First-principles data

Crystal & Case & Theory & Remark & Result \\
\hline
diamond (carbon) & Ru$_{\mathrm{C}}$, charge -1, spin 1/2, about C3v symmetry, nucleus: Ru with 12 C at 1.81 to 2.58 Å, part of the defect and with the most spin & PBEsol on HSE06 geometries & - & net spin on the atom (in its Voronoi cell) 0.236 electrons \\
amorphous oxide of Ga and Zn in the atomic ratio 1:1 & O atom (neighbours Ga at 1.82 Å (which has 4 O), Ga at 1.84 Å (4 O), Zn at 2.01 Å (4 O); 2.84 Å from the defect) at an O vacancy holding one H (charge +1; as H on metal; the missing O was bonded to 2 Ga and 1 Zn; nearest metals Ga at 1.8 Å, Zn at 2.0 Å, Ga at 2.8 Å, Ga at 3.5 Å and Ga at 3.6 Å) & r2SCAN ΔSCF & not checked against measurements; a learned potential made the glass; without the cell's charged background, about 0.2 eV higher per unit of positive charge & core-level O 1s binding-energy shift (relative to its element's mean in the defect-free film) 0.29 eV \\
pristine GaAs(110) & Cl atom (bonded to As of the surface) of reacted Cl2 (split into Cl (on As) and Cl (on Ga)), coverage 0.74 per nm² & r2SCAN on r2SCAN+rVV10 geometries & other products may be lower & Bader charge of Cl (ground state) -0.47 e; Bader charge of Cl (with the core hole, counting its charge) 0.09 e; adsorbate's gain of Bader electrons with the core hole (which overstates the charge transfer) 0.40 \\
α-quartz SiO$_2$(10$\bar{1}$0) slab with vicinal silanols at 7.6 per nm² & band of the Si-O stretch of OH bonded to Si (the lower in wavenumber of 2 such; 3 modes per cell) at the reacting site before the step O-H* + HfCl4 → O-HfCl3* + HCl, 1.3 nm² cell & DFT-PBEsol & not checked against measurements; rough, from few k-points & infrared intensity (per cell, summed over both in-plane directions) 1000 km/mol \\